First-principles data

According to BEEF-vdW, a neutral Au vacancy in Sr4AuN2I (R-3m) (32-atom cell, from the pure elements) (remark: doubtful: it includes the strain energy of another functional's geometry) has a formation enthalpy of 1.06 eV.

At the r²SCAN level, vanadium incorporated on the Ir sublattice in CrIr3 (Pm-3m) (1 out of 24) shows a unit-cell edge length a of 3.806 Å, an avg. dopant–NN distance (12 neighbors) of 2.685 Å and a lattice volume change on a per-atom basis of -0.030 %.

At the vdW-DF-cx level, BaMg2AuZn (I4mm) shows an electronic density of states near the Fermi level (within about 0.4 eV) of 0.648 states/eV per atom.

According to PBEsol+DMFT, the (100) surface of Rh4CoNi4 (I4/mmm) (7.6 Å film) has a largest lasting magnetic moment of any d shell in the paramagnetic regime of 1.057 μ_B, a maximum instantaneous local moment of a d shell of 1.724 μ_B and a quasiparticle mass enhancement of 2.031.

At the r²SCAN+SOC level, ZrRuRhGa (110) (F-43m) (8.8 Å thick film) shows an electronic density of states near the Fermi level (within about 0.2 eV) of 0.447 states/eV per atom.

According to r²SCAN, the point defect W_{V} (site 1 of 4) in V2O3F3 (P1) (1 out of 12) has an energy of substitution of 0.65 eV.

At the LDA level, the neutral point defect Al_{Ga} (site 2 of 3) in Ga3AlN4 (R3m) (32-atom host supercell, chemical potentials taken from the elemental phases) (remark: doubtful: it includes the strain energy of another functional's geometry) shows a formation enthalpy of -1.96 eV.

At the GGA-PBEsol level, YScInN3 (Pmmn) shows a VRH shear modulus G of 109.9 GPa, a VRH-averaged elastic modulus E of 274.6 GPa, a VRH Poisson's ratio of 0.250, a longitudinal sound speed in the polycrystalline material of 7.208 km s⁻¹ and a S-wave velocity of the polycrystalline material of 4.163 km s⁻¹.

At the GGA-PBEsol level, the (11-20) surface of CoPd3Ni3 (R3m) (6.5 Å film) shows a surface formation energy of 2.09 J/m².

According to LDA, a freestanding sheet of SnTiNb2S8 (Cm) (layer count 1) has an electronic density of states near the Fermi level (within about 0.2 eV) of 0.441 states/eV per atom.

According to HSE, the (100) surface of RbKMgH4 (I4mm) (8.1 Å film) has an E_vac − E_VBM of 4.04 eV.

According to HSE, RbCl2 (I4/mmm) has a calculated band gap of 4.25 eV.

At the optB86b-vdW level, TaVFe2P2 (Pmn21) shows an electronic density of states near the Fermi level (within about 0.4 eV) of 0.640 states/eV per atom.

According to r²SCAN+SOC, Ta2AlC MAX phase (11-20) (7.7 Å thick film) has an E_vac − EF of 3.81 eV.

According to r²SCAN, MgSc2Sn2 (100) (P4/mbm) (11.1 Å thick film) has a surface formation energy of 1.17 J/m².

According to r²SCAN, Co3Zn2Ge2 (0001) (R-3m) (19.3 Å thick film) has a surface formation energy of 1.45 J/m².